Calculated properties

| Compound | Symmetry | Case | Method | Remark | Result |
|---|---|---|---|---|---|
| Si2Te | No. 63 | - | Boltzmann equation in r2SCAN+D4 | without scattering by electrons | mean lattice thermal conductivity at 300 K by the Boltzmann equation in r2SCAN 15.61 W/(m K); lattice thermal conductivity in its worst direction at 300 K by the Boltzmann equation in r2SCAN 1.15 W/(m K); ratio of the lattice thermal conductivity in r2SCAN with dispersion forces at 300 K in the best direction to that in the worst 23.1 |
| LuNiSi2 | Cmcm | - | the bands' velocities (r2SCAN, with PBEsol's spin-orbit correction) | - | plasma energy in r2SCAN, with any correction for spin-orbit coupling 4.90 eV |
| AlHf3N4 | Pm-3m | (210) surface | r2SCAN meta-GGA | - | surface energy 1.40 J/m2 |
| CaZn2O3 | Immm | - | HSE06 hybrid DFT | - | calculated least direct gap 3.63 eV |
| cubic aluminum nitride | No. 216 | - | r2SCAN meta-GGA | - | lattice thermal conductivity in its best direction at 300 K by the Boltzmann equation in r2SCAN 312.83 W/(m K) |
| Hg3SbI2Cl | No. 6 | - | HSE06 hybrid DFT | - | calculated band gap 1.13 eV |
| Y5InSe4 | No. 87 | (001) face | r2SCAN+rVV10 | - | work function 3.11 eV |
| Zr2Co2Zn | P4/mbm | - | r2SCAN+rVV10 | - | volume 16.0 Å³/atom |